When an O atom (bonded to 3 In and 1 Zn at 2.02 to 2.27 Å) in InGaZnO4 in the amorphous phase (defect-free, melt-quenched sample 2) is calculated with r2SCAN (remark: such values missed their lab check; a learned potential made the glass), the ¹⁷O quadrupole coupling constant (C_Q) is 0.63 MHz and the quadrupolar asymmetry is 0.48.